Simulation summary

HSE06-D3(BJ)//r²SCAN+rVV10 gives the ligand transfer F* + AlCl2(CH3) → Cl* + AlFCl(CH3), which hands Cl to a top Zr atom (originally bonded to 5 F and 3 O) on fluorinated m-ZrO₂(-111) with 18.0 F/nm² (simulation cell with a 1.33 nm² cross-section parallel to the surface) (remark: not checked against measurements; the starting site has a lower form; the surface is metastable, as it has a lower form) an energy of the most stable bound state found, relative to the separated reactants of -1.89 eV and an energy of the separated products relative to the most strongly bound state found of 2.00 eV.

HSE06-D3(BJ)//r²SCAN+rVV10 predicts that the ligand transfer F* + SiBr4 → Br* + SiFBr3, which hands Br to a top Sc atom (originally bonded to 5 F) on ScF3(100) at its fivefold site (1.62 nm² cell) (remark: not checked against measurements) has an energy of the most stable bound state found, relative to the separated reactants of -1.33 eV and an energy of the separated products relative to the most strongly bound state found of 0.85 eV.

ωB97M-V//r²SCAN+rVV10 gives the ligand transfer F* + TiCl4 → Cl* + TiFCl3, which hands Cl to a top Ga atom (originally bonded to 3 N and 3 F) on F-covered GaN(0001) having three F atoms for each four uppermost Ga (simulation cell with a 1.40 nm² cross-section parallel to the surface) (remark: not checked against measurements; the polar slab has an unscreened field) an energy of the most stable bound state found, relative to the separated reactants of -3.37 eV.

HSE06-D3(BJ)//r²SCAN+rVV10 predicts that the ligand transfer F* + GeCl4 → Cl* + GeFCl3, which hands Cl to a top Al atom (originally bonded to 5 F) on α-AlF₃(01-12) (CN = 5 site) (simulation cell with a 1.92 nm² cross-section parallel to the surface) (remark: not checked against measurements) has an energy of the most stable bound state found, relative to the separated reactants of -0.95 eV.

RPBE//r²SCAN+rVV10 gives the ligand transfer F* + SiBr(CH3)3 → Br* + SiF(CH3)3, which hands Br to a top La atom (originally bonded to 9 F) on (0001)-oriented LaF₃ surface (simulation cell with a 1.33 nm² cross-section parallel to the surface) (remark: not checked against measurements) an energy of the most stable bound state found, relative to the separated reactants of -0.20 eV and an energy of the separated products relative to the most strongly bound state found of -0.12 eV.

r²SCAN+rVV10 gives the ligand transfer F* + BCl3 → Cl* + BFCl2, which hands Cl to the added Zr atom (originally bonded to 6 F) on β-ZrF₄(100) decorated with a single ZrF₄ unit (simulation cell with a 1.54 nm² cross-section parallel to the surface) (remark: not checked against measurements) an energy of the most stable bound state found, relative to the separated reactants of -0.89 eV and an energy of the separated products relative to the most strongly bound state found of 0.55 eV.

RPBE//r²SCAN+rVV10 predicts that the ligand transfer F* + SOCl2 → Cl* + SOFCl, which hands Cl to a top Zn atom (originally bonded to 5 F) on (110)-oriented ZnF₂ surface (simulation cell with a 1.65 nm² cross-section parallel to the surface) (remark: not checked against measurements) has an energy of the most stable bound state found, relative to the separated reactants of 0.08 eV and an energy of the separated products relative to the most strongly bound state found of -0.18 eV.

HSE06-D3(BJ)//r²SCAN+rVV10 gives the ligand transfer F* + SiCl2(CH3)2 → Cl* + SiFCl(CH3)2, which hands Cl to a top Hf atom (originally bonded to 6 F) on HfF4(100) (1.52 nm² cell) (remark: not checked against measurements) an energy of the most stable bound state found, relative to the separated reactants of -1.30 eV and an energy of the separated products relative to the most strongly bound state found of 1.08 eV.

HSE06-D3(BJ)//r²SCAN+rVV10 predicts that the ligand transfer F* + BBr3 → Br* + BFBr2, which hands Br to a top Li atom (originally bonded to 5 F) on (100)-oriented LiF surface (simulation cell with a 1.18 nm² cross-section parallel to the surface) (remark: not checked against measurements) has an energy of the most stable bound state found, relative to the separated reactants of -1.63 eV and an energy of the separated products relative to the most strongly bound state found of 1.09 eV.